First-principles data

Task: estimate the r2SCAN+rVV10 result for the (Mg_Al + Hf_Al) pair at the 180° (11-20) DW in wz-AlN (armchair IDB, pair at (0.333, 0.667, 0) and (-0.333, 0.333, -0.5) of nonpolar parent cell, total charge 0, DW area 107 Å²/pair) (remark: not checked against measurements).
Answer: binding energy to the wall (positive if they attract) 0.019 eV and size of its energy difference between the two domains 0.064 eV

Task: estimate the LDA on r2SCAN+rVV10 geometries result for Nb in place of Ta at the 180° domain wall on (11-20) in R3c LiTaO3 (the Y wall, charge 0, defect at (0.5, 0.5, 0.5) of the non-polar parent's rhombohedral cell, one defect per 81 Å² of wall) (remark: not checked against measurements).
Answer: binding energy to the wall (positive if they attract) -0.004 eV and size of its energy difference between the two domains 0.001 eV

Task: estimate the r2SCAN on r2SCAN+rVV10 geometries result for Be in place of Ga at the 180° domain wall on (10-10) in wurtzite GaN (the zigzag inversion boundary IDB*, charge -1, one defect per 99 Å² of wall) (remark: not checked against measurements; uncorrected for its images' field, which can attract the wall).
Answer: binding energy to the wall (positive if they attract) 0.148 eV and size of its energy difference between the two domains 0.000 eV

Q: What does PBEsol on r2SCAN+rVV10 geometries give for Zr in place of Al at the 180° domain wall on (21-30) in wurtzite AlN (an IDB* with a kink every 2½ cells, whose step moves those kinks, charge +1, one defect per 82 Å² of wall) (remark: not checked against measurements; uncorrected for its images' field, which can attract the wall)?
A: The binding energy to the wall (positive if they attract) is 0.075 eV and the size of its energy difference between the two domains is 0.000 eV.

Task: estimate the r2SCAN on r2SCAN+rVV10 geometries result for a proton bound to O at the 180° domain wall on (100) in polar orthorhombic (Pca21) Hf0.5Zr0.5O2 (with the tetragonal pattern reversed and the polar layers in register, cations ordered in planes that alternate along c, charge +1, defect at (0.25, 0.75, 0.25) of the non-polar parent's cell, 3-fold O site, one defect per 51 Å² of wall) (remark: not checked against measurements; uncorrected for its images' field, which can attract the wall).
Answer: binding energy to the wall (positive if they attract) 0.360 eV and size of its energy difference between the two domains 0.003 eV

Task: estimate the HSE06 on r2SCAN+rVV10 geometries result for Sc_Al at the 180° domain wall parallel to (11-20) in hexagonal wurtzite AlN (armchair polarity inversion boundary, 0 charge state, one defect for every 107 Å² of boundary) (remark: not checked against measurements).
Answer: binding energy to the wall (positive if they attract) 0.051 eV and size of its energy difference between the two domains 0.000 eV

Task: estimate the HSE06 on r2SCAN+rVV10 geometries result for a vacancy of oxygen at the 180-degree domain wall on (010) in polar orthorhombic (Pca21) HfO2 (3-coordinate O site, defect at (0.25, 0.75, 0.25) of the nonpolar prototype cell, charge state 0, one per 53 Å² of a wall that preserves the tetragonal pattern and polar-layer registry) (remark: not checked against measurements).
Answer: binding energy to the wall (positive if they attract) 0.074 eV and size of its energy difference between the two domains 0.000 eV

Q: What does r2SCAN on r2SCAN+rVV10 geometries give for Nb substituting for Li at a (11-20)-oriented 180° domain wall in R3c LiNbO3 (Y-wall geometry, charge state +4, defect at (0.25, 0.25, 0.25) in the paraelectric parent's rhombohedral setting, one defect per 82 Å² of wall area) (remark: not checked against measurements; a deeper place may be missing; uncorrected for its images' field, which can attract the wall)?
A: The binding energy to the wall (positive if they attract) is 0.080 eV.

Q: What does HSE06 on r2SCAN+rVV10 geometries give for K in place of Pb at the head-to-tail 90° domain wall on (101) in tetragonal PbTiO3 (charge -1, defect at (0, 0, 0) of the non-polar parent's cell, one defect per 89 Å² of wall) (remark: not checked against measurements; the periodic cell distorts the wall's potential step; uncorrected for its images' field, which can attract the wall)?
A: The binding energy to the wall (positive if they attract) is 0.075 eV and the size of its energy difference between the two domains is 0.005 eV.

Task: estimate the HSE06 on r2SCAN+rVV10 geometries result for aluminum substituted on the zirconium site at the 180° domain wall on (010) in ferroelectric Pca2_1 ZrO2 (defect of charge -1 at (0, 0, 0) in paraelectric parent coordinates, one per 54 Å² of wall, tetragonal pattern unreversed, polar layers unshifted) (remark: not checked against measurements; the wall slides freely from some places; uncorrected for its images' field, which can attract the wall).
Answer: binding energy to the wall (positive if they attract) 0.421 eV

Task: estimate the r2SCAN+rVV10 result for Zr in place of Hf at the 180° domain wall on (010) in polar orthorhombic (Pca21) HfO2 (with the tetragonal pattern kept and the polar layers in register, at +1% biaxial strain across the polar axis, charge 0, defect at (0, 0, 0) of the non-polar parent's cell, one defect per 53 Å² of wall) (remark: not checked against measurements).
Answer: binding energy to the wall (positive if they attract) 0.026 eV and size of its energy difference between the two domains 0.000 eV

Task: estimate the HSE06 on r2SCAN+rVV10 geometries result for Hf-site Gd at the (011) head-to-tail 90° domain boundary in ferroelectric Pca21 HfO2 (twin law (a,b,c) → (a,c,b), defect of charge -1 at (0, 0, 0) in the nonpolar parent-phase cell, 1 defect/74 Å² of wall) (remark: not checked against measurements; the periodic cell distorts the wall's potential step; the wall slides freely from some places; uncorrected for its images' field, which can attract the wall).
Answer: binding energy to the wall (positive if they attract) 0.039 eV

Task: estimate the r2SCAN on r2SCAN+rVV10 geometries result for Sc_Ga at the 180° domain wall parallel to (21-30) in hexagonal wurtzite GaN (kinked IDB*, kink spacing 2½ cells, migrating by kink motion, charge state 0, one defect per 87 Å² of wall) (remark: not checked against measurements).
Answer: binding energy to the wall (positive if they attract) 0.118 eV and size of its energy difference between the two domains 0.000 eV

Task: estimate the HSE06 on r2SCAN+rVV10 geometries result for Si in place of Hf paired with a vacancy of O at the 180° domain wall on (010) in polar orthorhombic (Pca21) Hf0.5Zr0.5O2 (with the tetragonal pattern kept and the polar layers in register, cations ordered in planes that alternate along c, charge 0, defect at (0, 0, 0) and (0.25, -0.25, 0.25) of the non-polar parent's cell, 3-fold O site, one defect per 53 Å² of wall) (remark: not checked against measurements; the defect partly reverses its neighbours; the wall slides freely from some places).
Answer: binding energy to the wall (positive if they attract) 0.667 eV

Task: estimate the LDA on r2SCAN+rVV10 geometries result for hafnium substituted on the zirconium site at the 180° domain wall on (100) in ferroelectric Pca2_1 Hf0.5Zr0.5O2 (with the tetragonal pattern reversed and the polar layers in register, cations ordered in planes that alternate along c, charge 0, defect at (0.5, 0, 0.5) of the non-polar parent's cell, one defect per 51 Å² of wall) (remark: not checked against measurements).
Answer: binding energy to the wall (positive if they attract) 0.002 eV and size of its energy difference between the two domains 0.002 eV

Task: estimate the PBEsol on r2SCAN+rVV10 geometries result for lanthanum substituted on the hafnium site at the 180° domain wall on (010) in ferroelectric Pca2_1 HfO2 (opposite tetragonal-mode signs in the two domains, no polar-layer offset (locally Pbca), q = -1, defect at nonpolar parent coordinates (0, 0, 0), 106 Å² of DW per defect) (remark: not checked against measurements; uncorrected for its images' field, which can attract the wall).
Answer: binding energy to the wall (positive if they attract) 0.077 eV and size of its energy difference between the two domains 0.001 eV